According to EAM (force field), W8CoNi (P4/n) (2 + 2 superlattice) has an incompressibility of 229 GPa.